| Crystal | Case | Method | Remark | Average bond length for the stretching mode [Å] | Interatomic force constant along the bond axis, from the Cartesian Hessian [eV/Å²] | Band composition (share of the assigned motion) [%] |
|---|---|---|---|---|---|---|
| alpha-cristobalite SiO2 (101) surface carrying 4.9 × 10¹⁴ single silanols/cm² | band of the Si-O stretch of OH bonded to Si (mixed with the bend of OH bonded to Si; motion of the slab's own bonds; the lower in wavenumber of 2 such; 3 modes per cell) at the reacting site before the step Sn-O-H* + HfCl4 → Sn-O-HfCl3* + HCl (earlier: SnCl4 binds at O-H and loses Cl as HCl, then H2O replaces the grafted group's Cl with OH, releasing HCl (three times)), 1.6 nm² cell | r2SCAN+rVV10 | - | 1.625 | 27.0 | 47 |
| bare p(2x2) Si(100) slab with buckled Si–Si dimers | band of the antisymmetric N-C stretch of CH3 bonded to N (mixed with the rock of CH3 bonded to N; the 2nd highest in wavenumber of 3 such; one mode per cell) at the reacting site after the step HfCp(NMe2)3 → Hf(C5H5)(NMe2)2* + NMe2*, 1.2 nm² cell | r2SCAN+rVV10 | the product may have lower forms | 1.453 | 19.5 | 69 |